Computed values

## supported cluster of 3 antimony atoms on bare β-Si3N4(0001), most stable flat-lying geometry
r2SCAN+rVV10 results
remark: the surface is metastable, as it has a lower form
shortest Sb-Sb distance within the cluster: 2.92 Å
shortest distance to a surface N atom: 2.10 Å
net Bader charge on the cluster: 1.69 e
net Hirshfeld spin moment on the cluster: 0.0 μB
adhesion energy against the free cluster frozen in this shape (positive if bound): 6.87 eV

## Sb_6/4H-SiC(0001) with each topmost Si atom capped by one H, most stable flat-lying geometry
r2SCAN+rVV10 results
remark: the flat form isn't level
shortest Sb-Sb distance within the cluster: 2.67 Å
shortest distance to a surface H atom: 3.11 Å
net Bader charge on the cluster: 0.07 e
net Hirshfeld spin moment on the cluster: 0.1 μB
adhesion energy against the free cluster frozen in this shape (positive if bound): 0.78 eV